When potassium niobium oxide (KNbO₃) (space group Pm) is calculated with GW (G₀W₀@LDA), the calculated direct band gap is 4.224 eV.
We ran rev-vdW-DF2 on ZnPbSSe (space group P-6m2) and found that its calculated direct band gap is 0.702 eV.
When Zn₈CdMgSe₁₀ (space group P3m1) is calculated with HSE06@PBE, the calculated direct band gap is 1.902 eV.
We ran HSE06@PBE on an ultrathin sheet of Sn₃BaO₄ and found that its calculated direct band gap is 2.552 eV.
When HGaO₂ (space group Pmn2₁) (at the lattice parameters of HInO₂) is calculated with B3LYP, the calculated direct band gap is 3.473 eV. As measured, HGaO2 (α, orthorhombic, Pnma) has an optical gap of 5.27 eV (direct allowed, sol-gel film on quartz annealed at 300 C, UV-VIS absorption).
We ran PBEsol on Li2BaTa2O7 (space group I4/mmm) (-0.75% uniaxial strain along [110]) and found that its calculated direct band gap is 2.492 eV.
When ordered Sn₀.₅Si₀.₅O₂ (space group Cmmm) (-1% (001) biaxial strain) is calculated with PBEsol, the calculated direct band gap is 2.238 eV.
When orthorhombic barium plumbate (+1% [100] uniaxial strain) is calculated with GLLB-SC, the calculated direct band gap is 0.447 eV.